Computed values

* rhombohedral Ti2Ir3Sn2 [R3m]: DFT (r2SCAN) TC 110 K, mean-field critical temperature 133 K, Curie-Weiss temperature θCW 124 K, energy span of the magnon dispersion 221 meV
* tetragonal CuGa2 [I4/mcm]: DFT (r2SCAN) product of resistivity and electron mean free path along the least favourable axis 7.77 ×10⁻¹⁶ Ω m²